Computed values

Formula, Symmetry, Case, Method, Remark, Surface energy per unit area [J m⁻²]
tetragonal NaAgC2 (sodium silver carbide), P4/mmm, "(110) facet, 13.1 Å film", PBEsol+D3, doubtful: it includes the strain energy of another functional's geometry, 0.41
tetragonal Mg3RhCu2 intermetallic, P4/mmm, "(110) facet, 11.1 Å film", HSE06 hybrid DFT, doubtful: it includes the strain energy of another functional's geometry, 1.27